## HfRhGe (Pnma, No. 62)
r2SCAN results
density: 12.02 g cm⁻³
E_hull (compound itself excluded from the hull): -83 meV per atom
cohesion energy: 6.19 eV/atom
Fermi-level density of states: 0.63 per eV per atom

## BiNiVO5 (P-1, No. 2)
r2SCAN+U results
density: 6.18 g cm⁻³
E_hull (compound itself excluded from the hull): -4 meV per atom

## Cu2GaAlO4 (P-3m1, No. 164)
r2SCAN results
density: 5.75 g cm⁻³
E_hull (compound itself excluded from the hull): 10 meV per atom
cohesion energy: 5.09 eV/atom

## Sc2SiTe (I41/amd, No. 141)
r2SCAN results
density: 4.39 g cm⁻³
E_hull (compound itself excluded from the hull): 102 meV per atom
cohesion energy: 4.76 eV/atom
Fermi-level density of states: 0.15 per eV per atom